Computed values

With r²SCAN, we obtain for F_O in a-InGaZnO4 (cooling rate 3 K/ps) (O site, original bond lengths 1.99 Å (Zn), 2.03 Å (In), 2.05 Å (In), Fermi energy at the CBM, relative to ½F2 and ½O2) (remark: a learned potential made the glass; not checked against measurements; one site in one model; the ion has left its site, so it's more like an interstitial near a neutral vacancy) a formation energy in charge state -1 of 0.39 eV.